Simulation summary

* α-cristobalite SiO2(101) surface with 4.9 single silanol groups per nm², band of the O-H stretch of hydrogen-bonded OH bonded to Hf and Si (one mode per cell) at the reacting site after the step O-SiMe3* + HfCl4 → O-HfCl3* + SiMe3Cl (earlier: SiMe3(NMe2) binds at O-H and loses NMe2 as HNMe2), A_cell = 1.6 nm²: DFT (PBEsol) (remark: not checked against measurements; the product may have lower forms) integrated IR absorption intensity per cell, polarised along the surface normal 1.5 km/mol